Q: What does DFT-PBE give for a rhombohedral TiCrC2(10-10) slab in #166 (4.3 Å thick) (remark: doubtful)?
A: The work function φ is 4.23 eV.

Q: What does DFT-PBE give for the (100) surface of YNi2Si2 in I4/mmm (3.9 Å film)?
A: The work function φ is 4.42 eV.